Computed values

compound  case  theory  remark  result
InGaZnO4 in a low-density amorphous state at 4.75 g/cm³  O atom (bonded to 1 In, 1 Ga and 1 Zn; to 1 In and 2 Ga without the defect; 1.46 Å from the defect) at interstitial H (charge +1; as a hydroxyl; nearest metals Ga at 2.2 Å, Zn at 2.3 Å, Zn at 2.4 Å, In at 3.1 Å and Ga at 3.1 Å)  HSE06 on r²SCAN geometries  such values missed their lab check; a learned potential made the glass; includes a lasting rearrangement of the glass; the sign means little, as η is near 1  quadrupole coupling C_Q of ¹⁷O 2.72 MHz
gas-phase ion-pair formation e⁻ + GeMe(vinyl) → Ge(vinyl)⁺ + CH3⁻ + e⁻  -  ωB97M-V//ωB97X-D3(BJ)  not checked against measurements  thermochemical threshold energy at 0 K 9.47 eV